Simulation summary

LaGaH6 [R-3m, #166] | r2SCAN | E_form: -0.19 eV atom⁻¹
Mg2ZrRu4Ge [P4/mmm, #123] | r2SCAN | theoretical density: 8.548 g/cm³ | average nearest-neighbor distance: 2.661 Å | a-axis lattice constant: 4.381 Å | c lattice constant: 6.242 Å | mean distance d_avg of the 14 nearest atoms from the Ru site: 2.869 Å
MnSe (manganese monoselenide) [P-3m1, #164], -2% biaxial strain in the (0001) plane | r2SCAN | net magnetic moment μ: 0.00 μB/atom
Ni4CoAl5 [P4/mmm, #123] | RPA@r2SCAN | E_form: -0.58 eV atom⁻¹
K3AgH4 [Imm2, #44] | N12-SX (remark: doubtful) | hole eff. mass (directional harmonic avg.): 1.377 m0
ordered Rb0.4Na0.6Br [C2/m, #12] | B1WC | calculated band gap: 5.10 eV
WMo2S5Te [P3m1, #156] | r2SCAN+D3(BJ) | V/N: 18.9 Å3/atom
BAl2P2As [P3m1, #156] | PET-MAD-S 1.6 (machine-learned potential) | V/N: 18.4 Å3/atom
MnCo2PdNi4 [P-4m2] | PBEsol | V/N: 11.2 Å3/atom
Li2Sc2SiS6 [Cc, #9] | r2SCAN (remark: doubtful) | hole eff. mass (directional harmonic avg.): 1.795 m0
Sn2HfO4 [P4_2/mbc, #135] | r2SCAN | E_form: -2.35 eV atom⁻¹
C2H9N4O4As [Cc, #9], on the lattice of C2H9N4O4P | HSE06+D3 | average nearest-neighbor distance: 1.161 Å | mean distance d_avg of the 4 nearest atoms from the As site: 1.645 Å
Ti5Fe3 [Cmmm, #65] | r2SCAN | θD from elastic constants: 399.2 K
BeHgSiSe4 [I-4] | PBEsol (remark: doubtful) | ε(0): 12.8
Mo2As2P [Imm2], Imm2 order with 30% unlike pairs | HSE06 | calculated band gap: 0.00 eV
Rh8Li3ZnGe4 [I4/mmm, #139] | r2SCAN | D(E) averaged from about 0.4 eV below to about 0.4 eV above EF: 0.252 states/eV per atom | Hill shear modulus: 77.95 GPa | Young's modulus (Voigt–Reuss–Hill average): 200.6 GPa | single-crystal elastic constant C11: 289.3 GPa | single-crystal elastic constant C12: 127.0 GPa | single-crystal elastic constant C13: 91.16 GPa
H4Pb2CuO4Cl2 [P4mm] | PBEsol+U | net magnetic moment μ: 0.08 μB/atom
PbCd2SSe2 [Cm, #8] | SCAN (remark: doubtful: it includes the strain energy of another functional's geometry) | E_form: -0.59 eV atom⁻¹
EuAu [Cmcm, #63], -0.8% biaxial strain in the (001) plane | PBEsol | a-axis lattice constant: 3.988 Å | b-axis lattice constant: 11.01 Å | c lattice constant: 4.639 Å | theoretical density: 11.38 g/cm³ | average nearest-neighbor distance: 3.005 Å | shortest center-to-vertex distance in the Au coordination polyhedron: 2.931 Å
Sc3C2Ge [P6_3/mmc, #194], -2.25% biaxial strain in the (11-20) plane | PBEsol | out-of-plane strain ε⊥ for the (11-20) orientation: 2.231 %
Rb2NaTa3O9 [P-3m1] | r2SCAN | conduction-band effective mass: 0.40 m0
M'-lutetium orthotantalate, -1.5% biaxial strain in the (010) plane | r2SCAN | longest O–neighbour distance in the first coordination sphere: 1.973 Å | out-of-plane strain ε⊥ for the (010) orientation: 1.707 %
K2CaPbI6 [Fm-3m] | DSH | strong-absorption onset (α = 10 μm⁻¹): 4.905 eV | power reflection coefficient at 589 nm: 9.641 % | refractive index n (λ = 589 nm): 1.901 | imaginary refractive index (589 nm): 0.000 | refractive index n (λ = 193 nm): 2.526 | imaginary refractive index (193 nm): 1.412
Fe5Pt4Ni [P4/mmm, #123] | PBEsol | bulk modulus B0: 229 GPa
Ir3Rh2 [I4/mmm, #139] | PET-OMat-S (machine-learned potential) | V/N: 14.3 Å3/atom
Zn4Cu3 [I4/mmm, #139], +3% uniaxial strain along [110] | AM05 | D(E) averaged from about 0.2 eV below to about 0.2 eV above EF: 0.225 states/eV per atom
UIrGe2 [Immm, #71] | PBEsol | V/N: 18.4 Å3/atom
MgMnRhPt [F-43m, #216] | PBEsol | V/N: 14.2 Å3/atom
ordered In0.6Ga0.4P0.8As0.2 [I-4m2, #119], at 3 GPa | r2SCAN | hole eff. mass (directional harmonic avg.): 0.189 m0
C8H6F3NO [P-1] | HSE06+D3(BJ) | lowest zone-center optical phonon frequency (negative if imaginary): 32.32 cm^-1
MgScPd2 [Cmmm, #65] | PET-MAD-S 1.6 (machine-learned potential) | lowest zone-center optical phonon frequency (negative if imaginary): 75.57 cm^-1
Zr5S4 [I4/m], +1.5% biaxial strain in the (001) plane | PBEsol | D(E) averaged from about 0.2 eV below to about 0.2 eV above EF: 0.735 states/eV per atom | strain energy Es: 4.301 meV/atom | avg. in-plane stress (+ = tension): 2.197 GPa